DFT results

Fe2Ni2AsP in R-3m / PET-OMat-S (machine-learned potential) / c44: 74.96 GPa
ZnTlGaO4 in R3m / SevenNet-0+D3(BJ) (machine-learned potential) / c44: 43.96 GPa
ordered Cs₂Hf₀.₅Zr₀.₅Br₆ in No. 166 / PET-OMat-S+D3(BJ) (machine-learned potential) / c44: 5.24 GPa / largest normal-mode wavenumber at the simulation cell's Brillouin-zone center: 239.5 cm⁻¹ / ν_VRH: 0.314 / polycrystalline longitudinal sound velocity: 2.183 km s⁻¹ / polycrystalline shear wave velocity: 1.137 km s⁻¹ / Debye temperature (elastic): 114.9 K
In2TeSe in P63mc / DFT (LDA) / c44: 7.76 GPa / ν_VRH: 0.286
PbGeCSi in No. 156 / MACE-MPA-0 (machine-learned potential) / c44: 9.85 GPa / ν_VRH: 0.360 / polycrystalline longitudinal sound velocity: 3.734 km s⁻¹ / polycrystalline shear wave velocity: 1.746 km s⁻¹ / Debye temperature (elastic): 215.7 K
ordered CdS₀.₅Te₀.₅ in No. 115 / DFT-PBEsol / c44: 19.99 GPa / ν_VRH: 0.363 / polycrystalline longitudinal sound velocity: 3.584 km s⁻¹ / polycrystalline shear wave velocity: 1.660 km s⁻¹ / Debye temperature (elastic): 180.7 K
ordered HfS₀.₅Se₁.₅ in No. 164 / PET-OMat-S+D3(BJ) (machine-learned potential) / c44: 15.13 GPa / ν_VRH: 0.207
ordered GaTe₀.₂₅Se₀.₇₅ in No. 156 / SevenNet-l3i5+D3(BJ) (machine-learned potential) / c44: 6.02 GPa
InCu₃O₂ in No. 166 / SevenNet-0 (machine-learned potential) (remark: doubtful: it relaxed to a cell whose proportions differ from the given one's by over 8%) / c44: 7.54 GPa
Hf4Zr3TiS16 in P-3m1 / MACE-MPA-0+D3(BJ) (machine-learned potential) / c44: 7.56 GPa / largest normal-mode wavenumber at the simulation cell's Brillouin-zone center: 333.5 cm⁻¹ / enthalpy of mixing ΔH_mix from the P-3m1 end members HfZrS₄ and HfTiS₄: 1.351 meV per atom
ordered Sn₀.₇₅Ge₀.₂₅SSe in No. 156 / PET-OMat-S+D3(BJ) (machine-learned potential) / c44: 9.13 GPa / ν_VRH: 0.275
MoSeTe in No. 160 / MACE-MPA-0+D3(BJ) (machine-learned potential) / c44: 14.02 GPa
chalcopyrite magnesium silicon arsenide / PET-OMat-S (machine-learned potential) / c44: 41.77 GPa / ν_VRH: 0.284 / polycrystalline longitudinal sound velocity: 5.258 km s⁻¹ / polycrystalline shear wave velocity: 2.887 km s⁻¹ / Debye temperature (elastic): 331.7 K
Nb₂WCo₉ in No. 160 / PET-OMat-S (machine-learned potential) / c44: 104.6 GPa / largest normal-mode wavenumber at the simulation cell's Brillouin-zone center: 281.4 cm⁻¹ / ν_VRH: 0.275 / polycrystalline longitudinal sound velocity: 6.011 km s⁻¹ / polycrystalline shear wave velocity: 3.347 km s⁻¹ / Debye temperature (elastic): 486.2 K
IrCo3Si4 in R3 / MACE-MPA-0 (machine-learned potential) / c44: 116.5 GPa / ν_VRH: 0.301
MnZnTe2 in P-3m1 / MACE-MPA-0 (machine-learned potential) / c44: 8.26 GPa